Computed values

trigonal Co₃Be₂Al (No. 164); DFT-r2SCAN; enthalpy of formation -0.25 eV/atom
tetragonal YPaO₄ (No. 141); DFT-r2SCAN; modulus of rigidity 88 GPa; Young's modulus (Y) 232 GPa
CdZn3S4 (I-42m); r2SCAN+rVV10; B0 76 GPa
Hg2Nb2O7 (Fd-3m); DFT-PBEsol; crystallographic density Dx 8.13 g/cm3; formation energy with respect to competing phases -5 meV per atom
MgZnO2 (Fd-3m); an optimally tuned hybrid with spin-orbit coupling; computed bandgap 5.58 eV [experiment: Mg0.5Zn0.5O (alloy): band gap = 4.5 eV (film, metastable solid solution)]
tetragonal W₃Al (No. 123); DFT-r2SCAN; modulus of rigidity 103 GPa; Young's modulus (Y) 274 GPa
orthorhombic Ti₇Al₃B₂₀ (No. 47); DFT-r2SCAN; crystallographic density Dx 4.14 g/cm3; formation energy with respect to competing phases 32 meV per atom; E_coh per atom 6.35 eV/atom; density of states at the Fermi level 0.19 per eV per atom
cubic NiPSe (No. 198); DFT-r2SCAN; atomic volume 15.4 Å³/atom